DFT results

Within HSE06, Ba3La3YO9 in R3 is found to have a formation energy of -3.21 eV atom⁻¹. Al6Ag3CuSc2 in P-6m2 was studied in PET-OMAD-S (machine-learned potential), where its formation energy equals -0.26 eV atom⁻¹.